At the LDA level, 1T-PtS2 (P-3m1) (remark: doubtful: it relaxed to a cell whose proportions differ from the given one's by over 8%) shows an energy of formation of -0.55 eV per atom. As measured, it has a formation enthalpy of -108.8 kJ/mol.
According to HLE17, In2GaSe2S (P3m1) (at 1.5 GPa) has a hole mass (harmonic mean over directions) of 0.338 m_e.